Compound & Theory & Remark & Dissociation energy at 0 K [eV] \\
\hline
gas-phase dissociation Al(OiPr)3⁺ → Al(OiPr)2 + OiPr⁺ (rearranged) & ωB97M-V//ωB97X-D3(BJ) & not checked against measurements & 1.51 \\